Calculated properties

Compound	System	Method	Remark	Energy of the heaped or upright form less the flat-lying form [eV]
Al_5 cluster on the clean TiN(100) surface	adsorption only, no surface reaction	r²SCAN+rVV10	this method missed its lab check; a larger cell may hold a lower, longer shape	0.37
Ta3 cluster on freestanding monolayer MoS2 with one in 16 top S atoms missing	adsorption only, no surface reaction	DFT-PBEsol	the same calculation in r2SCAN+rVV10 missed its lab check; rests on an intact structure that is metastable against reacting with the surface; the flat form isn't level	1.04
Rh_4 cluster on the clean AlN(10-10) surface	adsorption only, no surface reaction	HSE06+D3(BJ)//r²SCAN+rVV10	the same calculation in r2SCAN+rVV10 missed its lab check; a larger cell may hold a lower, longer shape	0.16
5-atom cobalt cluster supported on bare β-Si3N4(0001)	adsorption only, no surface reaction	r²SCAN+rVV10	this method missed its lab check; an atom lies within the surface; the surface is metastable, as it has a lower form	0.33
Fe_4 cluster on graphene	adsorption only, no surface reaction	DFT-PBEsol	the same calculation in r2SCAN+rVV10 missed its lab check	-1.16
cluster of 6 Sb atoms on the bare (0001) surface of α-Al2O3	adsorption only, no surface reaction	DFT-PBEsol	the same calculation in r2SCAN+rVV10 missed its lab check; the flat form isn't level	-0.71
cluster of 6 W atoms on the bare (010) surface of α-MoO3	adsorption only, no surface reaction	r²SCAN+rVV10	this method missed its lab check; an atom lies within the surface; rests on an intact structure that is metastable against reacting with the surface; the flat form may be barely stable, or a saddle; the flat form isn't level	-1.37
a 5-atom Mo cluster on Rh(111)	unreacted with the surface	r²SCAN+rVV10	this method missed its lab check; the program warned about an electronic state; the slab's magnetism may be an artefact	1.11
Ru_2 on monolayer h-BN	adsorption only, no surface reaction	DFT-PBEsol	the same calculation in r2SCAN+rVV10 missed its lab check	0.42
a 4-atom Au cluster on monolayer WSe2	unreacted with the surface	HSE06+D3(BJ)//r²SCAN+rVV10	the same calculation in r2SCAN+rVV10 missed its lab check	-0.65
cluster of 4 In atoms on Ru(0001)	adsorption only, no surface reaction	r²SCAN+rVV10	this method missed its lab check; a larger cell may hold a lower, longer shape; the program warned about an electronic state	1.18
cluster of 3 Ru atoms on Cu(100)	adsorption only, no surface reaction	r²SCAN+rVV10	this method missed its lab check; the heaped form may be barely stable, or a saddle	1.46
m-HfO2(-111)-supported Mo_4 cluster (bare support)	adsorption only, no surface reaction	DFT-PBEsol	the same calculation in r2SCAN+rVV10 missed its lab check; the program warned about an electronic state	0.09
a 3-atom Cu cluster on monolayer MoSe2	unreacted with the surface	DFT-PBEsol	the same calculation in r2SCAN+rVV10 missed its lab check	-0.39
cluster of 4 In atoms on Co(0001)	adsorption only, no surface reaction	RPBE	the same calculation in r2SCAN+rVV10 missed its lab check	0.63
3-atom copper cluster adsorbed on θ-TaN(0001) whose next N sites are all filled by NH	adsorption only, no surface reaction	RPBE	the same calculation in r2SCAN+rVV10 missed its lab check; a lower flat form between the capping groups may have been missed; an idealized termination	-1.09